α-cristobalite SiO₂(101) surface with 4.9 single silanol groups/nm², reaction O-AlMeCl* + NH2 → O-AlCl(CH2)* + NH3 (hydrogen abstraction by a radical; following O-H* + AlMe2Cl → O-AlMeCl* + CH4; the grafted Al is bonded to one O and one OH of the surface), computational cell spanning 1.63 nm^2 | HSE06-D3(BJ)//r2SCAN+rVV10 (remark: not checked against measurements; no other adsorption site was searched) | adsorption energy before reaction (negative if bound): -0.12 eV
Ge(110), with one H on each top Ge atom, etch step (*Ge)(*GeH)2GeH + I(g) → (*Ge)(*GeH)2Ge• + HI(g) (I• taking H), 1.36 nm² cell | HSE06-D3(BJ)//r2SCAN+rVV10 with a ωB97M-V cluster correction (remark: not checked against measurements; without the halogen atom's spin-orbit coupling) | adsorption energy before reaction (negative if bound): -0.42 eV | reaction energy (from the separated reactants to the separated products): -0.12 eV
silicon (100) surface in the 2×1 reconstruction with one chlorine atom at each end of every dimer, etch step (*Si)2(*SiCl)SiCl + ClF3(g) → (*Si)2SiClF + *SiCl(ClF2) (ClF3 breaking the Si-Si dimer bond), lateral cell size: 1.18 nm² | r2SCAN+rVV10 (remark: not checked against measurements) | adsorption energy before reaction (negative if bound): -0.29 eV | reaction energy (from the separated reactants to the product): -1.55 eV | reaction energy (from the separated reactants to the product, at the best site found): -3.81 eV
clean monoclinic HfO₂ (1̄11) surface, reaction ZnEt2 → ZnEt* + Et* (dissociative adsorption), computational cell spanning 1.31 nm^2 | RPBE//r2SCAN+rVV10 (remark: not checked against measurements) | adsorption energy before reaction (negative if bound): 0.52 eV | reaction energy (from the separated reactants to the product): 0.61 eV | reaction energy (from the separated reactants to the product, at the best site found): 0.61 eV
Si₀.₅Ge₀.₅(100) with coadsorbed OH (on every dimer Si) and H (on every dimer Ge) in an alternating-side pattern along the row, etch step (*GeH)(*Si)2Si(OH) + HBr(g) → (*GeH)(*Si)2SiBr + H2O(g) (HBr replacing OH), Si site with initial bond lengths Si–O 1.66 Å, Si–Si 2.35 and 2.36 Å, Si–Ge 2.47 Å, cleavage of the 1.66 Å bond, 1.22 nm² surface cell | HSE06-D3(BJ)//r2SCAN+rVV10 with a ωB97M-V cluster correction (remark: not checked against measurements; one random arrangement of the alloy) | adsorption energy before reaction (negative if bound): -0.40 eV | reaction energy (from the separated reactants to the separated products): -0.36 eV | reaction energy (from the separated reactants to the adsorbed products, before desorption): -0.73 eV | desorption energy of the gaseous product: 0.36 eV
β-Si₃N₄(0001) surface with 6.0 NH₂ groups and 6.0 NH groups per nm², etch step (*N)2(*NH)Si(CH3) + H2O(g) → (*N)2(*NH)Si(OH) + CH4(g) (H2O replacing CH3), lateral cell size: 1.50 nm² | HSE06-D3(BJ)//r2SCAN+rVV10 with a ωB97M-V cluster correction (remark: not checked against measurements) | adsorption energy before reaction (negative if bound): -0.49 eV | reaction energy (from the separated reactants to the separated products): -1.54 eV | reaction energy (from the separated reactants to the adsorbed products, before desorption): -1.69 eV | desorption energy of the gaseous product: 0.15 eV